First-principles data

Na3Ce2NpS6 (C2/m) was studied in r²SCAN, where its volume equals 24.6 Å³/atom.
Within r2SCAN+U, Mn2NbO3(PO4) (Cm) is found to have an electron effective mass of 7.70 m_e.
FeTiRuO6 (P-31c) was studied in r2SCAN+U, where its magnetic moment equals 0.22 μB/atom.
Within r²SCAN, ZnRu2O6 (P42/mnm) is found to have a volume of 10.6 Å³/atom.